Task: estimate the r2SCAN ΔSCF result for Au on Si's site next to Se on Si's site in diamond cubic Si (Fd-3m) (charge -1, atom: Se with 3 Si at 2.42 Å and 1 Au at 2.73 Å, part of the defect) (remark: such values missed their lab check, which had only other elements; one k-point can split like atoms by about 0.3 eV; less sure, as charge may have moved towards the hole).
Answer: Se 3d core-level binding energy shift relative to substitutional Se on the Si site in charge state 0 0.04 eV and final-state component of the Se 3d CLS (vs. Se_Si with q = 0) 0.21 eV

Task: estimate the HSE06 ΔSCF on r2SCAN geometries result for V(W)–H(i) in 2H-tungsten diselenide (P63/mmc, #194) (2H polytype, at the measured lattice, charge +1, atom: Se with 2 W at 2.46 to 2.55 Å, 2.6 Å from the defect) (remark: such values missed their lab check, which had only other elements; the ground state's spin is unsure).
Answer: Se 3d core-electron binding energy shift (ΔCEBE) relative to the pristine lattice -0.77 eV

Task: estimate the HSE06 ΔSCF on r2SCAN geometries result for Al(Zn) in sphalerite zinc selenide (charge +1, atom: Se with 1 Al at 2.41 Å and 3 Zn at 2.51 Å, 2.4 Å from the defect) (remark: such values missed their lab check, which had only other elements).
Answer: Se 3d core-electron binding energy shift (ΔCEBE) relative to the pristine lattice 0.71 eV